First-principles data

crystal & space group & method & remark & bulk bandgap retention at the surface with a semilocal functional [%] \\
\hline
Mg2CdO3 & Cmc21 & derived from a search for surface states (r2SCAN) & may differ on a face or cut of like energy & 88 \\
Ba$_8$Ti$_3$Nb$_4$O$_{24}$ & P$\bar{3}$m1 & derived from a search for surface states (r2SCAN) & the crystal distorts in a learned potential & 99 \\
quartz-type aluminum arsenate & - & derived from a search for surface states (r2SCAN) & - & 92 \\
CuCdAlTe$_3$ & Cm & derived from a search for surface states (r2SCAN) & - & 100 \\
Mg2Sn2AsP3 & C2 & derived from a search for surface states (r2SCAN+rVV10) & may differ on a face or cut of like energy & 74 \\
AcAlO3 & Pm-3m & derived from a search for surface states (r2SCAN) & may differ on a face or cut of like energy & 98 \\
AgCd$_2$InS$_4$ & Pmn2$_1$ & derived from a search for surface states (r2SCAN) & - & 95 \\
La$_2$GaN$_3$ & C2/c & derived from a search for surface states (r2SCAN) & may differ on a face or cut of like energy & 48 \\
Er$_2$HfS$_5$ & Pnma & derived from a search for surface states (r2SCAN) & 4f levels left out & 100 \\
Zn2InPN4 & I-4 & derived from a search for surface states (r2SCAN) & may differ on a face or cut of like energy & 46 \\
HgZn$_4$Se$_5$ & I$\bar{4}$ & derived from a search for surface states (r2SCAN+rVV10) & may differ on a face or cut of like energy & 100 \\
MgCd4Te5 & I-4m2 & derived from a search for surface states (r2SCAN+rVV10) & may differ on a face or cut of like energy & 99 \\